DFT results

K$_{4}$BeP$_{2}$ (R$\bar{3}$m), (11$\bar{2}$0)-oriented surface, 8.3 Å film
functional: r2SCAN+D3(BJ)-ATM
surface energy: 0.45 J/m2

ScNiCu (Cmcm), (100)-oriented surface, 7.9 Å film
functional: r2SCAN+rVV10
surface energy: 2.00 J/m2

Hf4C3 (R-3m), (11-20) surface, 8.2 Å film
functional: r2SCAN+SOC
remark: doubtful: it includes the strain energy of another functional's geometry
surface energy: 3.16 J/m2

PbSnSSe (P21/m), (010) surface, 8.4 Å film
functional: HSE06
surface energy: 0.11 J/m2